compound, method, remark, result
reaction CCCHCHCC* → CHCHCC* + C2* on Si/Ti-terminated C54-TiSi2(131) (axes a < b < c), harmonic transition-state theory on rev-vdW-DF2, this method missed its lab check on barriers; the saddle has no imaginary mode on a rigid slab; a much lower path may exist; the saddle is mainly another motion than the bond's breaking, "log10 of the forward rate constant in s⁻¹ (200 °C) -4.9; log10 of the forward rate constant in s⁻¹ (300 °C) -1.7; log10 of the forward rate constant in s⁻¹ (400 °C) 0.5; log10 of the backward rate constant in s⁻¹ (300 °C, per site at unit coverages) -1.1"
CHCHCHC* + O* → CCHCHC* + OH* on Ru(0001), harmonic transition-state theory on RPBE//rev-vdW-DF2, -, "log10 of the forward rate constant in s⁻¹ (200 °C, per site at unit coverages) -1.5; log10 of the forward rate constant in s⁻¹ (300 °C, per site at unit coverages) 1.1; log10 of the forward rate constant in s⁻¹ (400 °C, per site at unit coverages) 2.9; log10 of the backward rate constant in s⁻¹ (300 °C, per site at unit coverages) 4.5"